{"formula": "SbAsO5", "sg": "C2", "xc": "r2SCAN+rVV10, averaged at 300 K", "average hole effective mass [m0]": 3.16}
{"formula": "leiteite (ZnAs₂O₄)", "xc": "r2SCAN+rVV10", "total magnetic moment per atom [μB per atom]": 0.00}
{"formula": "tsumoite (BiTe)", "case": "(0001) slab", "xc": "GGA-PBEsol", "surface energy σ [J m⁻²]": 0.09}
{"formula": "Hg2ZnBeTe4", "sg": "I-42m", "case": "face: (0 0 1)", "xc": "r2SCAN+rVV10", "average surface energy of the equilibrium crystal shape [J m⁻²]": 0.34, "fractional area of the dominant set of symmetry-equivalent faces on the Wulff polyhedron [%]": 65, "flatness of the Wulff polyhedron": 1.09, "crystal elongation from the Wulff construction": 1, "sphericity Ψ of the equilibrium particle shape": 0.91, "5 nm particle formation energy [eV atom⁻¹]": -0.220}